1. BaB2O4 (R-3c): r2SCAN enthalpy of formation -2.90 eV atom⁻¹
2. AlBaGeH (P3m1): r2SCAN+rVV10 enthalpy of formation -0.66 eV atom⁻¹